formula; space group; system; functional; result
Fe2Co2Ni; R3m; on the lattice of Fe2Co2Pt; r2SCAN; "N(E) within ~0.2 eV of EF 0.909 states/eV per atom; spin polarisation near the Fermi level -70.32 %; largest local magnetic moment (spin contribution) 3.032 μB"
TaMnIrAl intermetallic; F-43m; -; SevenNet-0 (machine-learned potential); mean atomic volume 14.5 Å^3/atom
KNaNiF4; Fmm2; at 2.5 GPa; LDA; largest local magnetic moment (spin contribution) 1.510 μB
tin tungsten molybdenum sulfide SnW2MoS8; P3m1; uniaxial [11-20] strain of -1%; rev-vdW-DF2; N(E) within ~0.4 eV of EF 0.077 states/eV per atom